Computed values

| Formula | Symmetry | Theory | Calculated band gap E_g [eV] |
|---|---|---|---|
| KNaTc2O6 | Fm-3m | HSE06 hybrid DFT | 0.0 |
| monoclinic AlF₇Pb | #4 | HSE06 hybrid DFT | 4.0 |
| LiScCoSb | F-43m | r2SCAN meta-GGA | 1.1 |
| monoclinic Cr₂S₅Sn₂ | #7 | r2SCAN+rVV10 | 0.9 |